Calculated properties

Al [Fm-3m], random distribution of Zn on the Al sublattice, N_defects/N_sites = 5.8/100; r2SCAN on PBEsol geometries; density of states at the Fermi level 0.36 states/(eV atom)
Mo3Al [Pm-3n], titanium diffusion via vacancies, on the Mo sublattice, in a pair with one Mo vacancy; RPBE on r2SCAN geometries (remark: not checked against measurements; an upper bound; activation energies built on it missed their lab check); migration energy for three-dimensional diffusion 3.31 eV; peak energy of the highest impurity–vacancy exchange step, measured from the most strongly bound impurity–vacancy pair 2.75 eV